clean (100) surface of TiN, reaction PhNMe2 → C8H10N* + H* (by C-H scission, with the H going to the surface's N; PhNMe2 = N,N-dimethylaniline), surface cell area 1.16 nm² / r²SCAN+rVV10 / Bader charge of the reacting Ti atom at the transition state: 1.85 e / Bader charge of the reacting N atom at the transition state: -1.74 e / Bader charge of the reacting C atom at the transition state: 0.03 e / Bader charge of the reacting H atom at the transition state: 0.32 e